a single W adatom on one layer of pseudomorphic Al on Ru(0001) | transition-state theory on RPBE with r²SCAN+rVV10's prefactor (remark: not checked against measurements; functionals disagree on its spin; the added element's arrangement is assumed) | rate per path of hopping in the easiest direction (25 °C) 9.1e+07 s⁻¹ | rate per path of hopping in the easiest direction (100 °C) 7.1e+08 s⁻¹ | rate per path of hopping in the easiest direction (250 °C) 7.3e+09 s⁻¹ | rate per path of hopping in the easiest direction (400 °C) 2.7e+10 s⁻¹
single Mo adatom on Cu(100) with Au in a quarter of its top layer | transition-state theory on r²SCAN+rVV10 (remark: not checked against measurements; the adatom is metastable, as it's lower once it enters or rearranges the surface; the added element's arrangement is assumed) | rate per path of hopping in the easiest direction (25 °C) 520000 s⁻¹ | rate per path of hopping in the easiest direction (100 °C) 1.3e+07 s⁻¹ | rate per path of hopping in the easiest direction (250 °C) 5.2e+08 s⁻¹ | rate per path of hopping in the easiest direction (400 °C) 4e+09 s⁻¹
single Co adatom on bare α-quartz SiO2(0001), closed by siloxane bridges | transition-state theory on HSE06//r²SCAN+rVV10 with r²SCAN+rVV10's prefactor (remark: the same calculation in r2SCAN+rVV10 missed its lab check on barriers; only a scale, as the barrier is under 3 kT) | rate per path of hopping in the easiest direction (100 °C) 1.8e+11 s⁻¹ | rate per path of hopping in the easiest direction (250 °C) 4.1e+11 s⁻¹ | rate per path of hopping in the easiest direction (400 °C) 6.5e+11 s⁻¹
single Al adatom on Al(111) with a 3:1 Al:In mixed surface layer | transition-state theory on RPBE with r²SCAN+rVV10's prefactor (remark: not checked against measurements; the added element's arrangement is assumed) | rate per path of hopping in the easiest direction (25 °C) 9000 s⁻¹ | rate per path of hopping in the easiest direction (100 °C) 440000 s⁻¹ | rate per path of hopping in the easiest direction (250 °C) 3.8e+07 s⁻¹ | rate per path of hopping in the easiest direction (400 °C) 4.4e+08 s⁻¹
one Si adatom on O/TiN(111) (θ_O = 1 ML, O on the sites of the next N layer) | transition-state theory on RPBE with r²SCAN+rVV10's prefactor (remark: the same calculation in r2SCAN+rVV10 missed its lab check on barriers; an idealized termination) | rate per path of hopping in the easiest direction (25 °C) 8.8e+08 s⁻¹ | rate per path of hopping in the easiest direction (100 °C) 5.2e+09 s⁻¹ | rate per path of hopping in the easiest direction (250 °C) 3.9e+10 s⁻¹ | rate per path of hopping in the easiest direction (400 °C) 1.2e+11 s⁻¹
isolated ruthenium adatom on the (110) surface of molybdenum subjected to 1.5% tensile biaxial strain | transition-state theory on r²SCAN+rVV10 (remark: not checked against measurements) | rate per path of hopping in the easiest direction (25 °C) 1.7 s⁻¹ | rate per path of hopping in the easiest direction (100 °C) 440 s⁻¹ | rate per path of hopping in the easiest direction (250 °C) 250000 s⁻¹ | rate per path of hopping in the easiest direction (400 °C) 8.4e+06 s⁻¹
Mg adatom on Ni(111) | transition-state theory on RPBE (remark: the same calculation in r2SCAN+rVV10 missed its lab check on barriers; only a scale, as the barrier is under 3 kT) | rate per path of hopping in the easiest direction (25 °C) 5.6e+11 s⁻¹ | rate per path of hopping in the easiest direction (100 °C) 7.2e+11 s⁻¹ | rate per path of hopping in the easiest direction (250 °C) 9.7e+11 s⁻¹ | rate per path of hopping in the easiest direction (400 °C) 1.1e+12 s⁻¹
a single Ru adatom on W(110) with Al in a quarter of its top layer | transition-state theory on RPBE with r²SCAN+rVV10's prefactor (remark: not checked against measurements; the added element's arrangement is assumed) | rate per path of hopping in the easiest direction (25 °C) 1.5e-07 s⁻¹ | rate per path of hopping in the easiest direction (100 °C) 0.0010 s⁻¹ | rate per path of hopping in the easiest direction (250 °C) 25 s⁻¹ | rate per path of hopping in the easiest direction (400 °C) 6600 s⁻¹
Cu adatom on Ir(111) | transition-state theory on r²SCAN+rVV10 (remark: this method missed its lab check on barriers; only a scale, as the barrier is under 3 kT) | rate per path of hopping in the easiest direction (400 °C) 1.3e+11 s⁻¹
O adatom on Ta(110) | transition-state theory on r²SCAN+rVV10 (remark: this method missed its lab check on barriers) | rate per path of hopping in the easiest direction (25 °C) 630 s⁻¹ | rate per path of hopping in the easiest direction (100 °C) 67000 s⁻¹ | rate per path of hopping in the easiest direction (250 °C) 1.3e+07 s⁻¹ | rate per path of hopping in the easiest direction (400 °C) 2.5e+08 s⁻¹
single Cu adatom on Co(0001) with both in-plane lattice constants reduced by 3% | transition-state theory on r²SCAN+rVV10 with RPBE's prefactor (remark: not checked against measurements; only a scale, as the barrier is under 3 kT) | rate per path of hopping in the easiest direction (25 °C) 2.6e+11 s⁻¹ | rate per path of hopping in the easiest direction (100 °C) 3.7e+11 s⁻¹ | rate per path of hopping in the easiest direction (250 °C) 5.6e+11 s⁻¹ | rate per path of hopping in the easiest direction (400 °C) 7.1e+11 s⁻¹
Fe adatom on Ag(111) | transition-state theory on r²SCAN+rVV10 (remark: this method missed its lab check on barriers; only a scale, as the barrier is under 3 kT) | rate per path of hopping in the easiest direction (100 °C) 1.5e+11 s⁻¹ | rate per path of hopping in the easiest direction (250 °C) 3.2e+11 s⁻¹ | rate per path of hopping in the easiest direction (400 °C) 4.9e+11 s⁻¹
Cu adatom on Pt(111) | transition-state theory on PBEsol with r²SCAN+rVV10's prefactor (remark: the same calculation in r2SCAN+rVV10 missed its lab check on barriers) | rate per path of hopping in the easiest direction (25 °C) 1.4e+09 s⁻¹ | rate per path of hopping in the easiest direction (100 °C) 6.2e+09 s⁻¹ | rate per path of hopping in the easiest direction (250 °C) 3.5e+10 s⁻¹ | rate per path of hopping in the easiest direction (400 °C) 9.1e+10 s⁻¹
lone niobium adatom on the graphene surface | transition-state theory on r²SCAN+rVV10 (remark: this method missed its lab check on barriers; functionals disagree on its spin; the prefactor is assumed, and may be tenfold off) | rate per path of hopping in the easiest direction (25 °C) 1.2e+09 s⁻¹ | rate per path of hopping in the easiest direction (100 °C) 8.6e+09 s⁻¹ | rate per path of hopping in the easiest direction (250 °C) 8.5e+10 s⁻¹ | rate per path of hopping in the easiest direction (400 °C) 3.2e+11 s⁻¹
Mo adatom on Ti(0001) | transition-state theory on RPBE with PBEsol's prefactor (remark: the same calculation in r2SCAN+rVV10 missed its lab check on barriers; functionals disagree on its spin; only a scale, as the barrier is under 3 kT) | rate per path of hopping in the easiest direction (400 °C) 1.3e+11 s⁻¹